DFT results

formula, space group, case, functional, E_vac − E_F [eV]
HfTa2Nb2, -, "thin (0001)-oriented layer, about 10 Å thick (on the ordered crystal's own axes), with Mo for the outermost Ta", DFT (PBEsol), 4.34
(100)-oriented tetragonal U2Ir2Sn surface, P4/mbm, 11.4 Å film, rVV10, 3.51